DFT results

At the PET-MAD (a learned potential) level, Si hopping along O-Si⁴⁺-O in amorphous SiO2, model A (around 80: Si-O-Si 138° and 171°) at +4.0% strain shows a formation energy relative to the atom in crystalline Si of 4.08 eV and an energy change in the hop of -0.435 eV.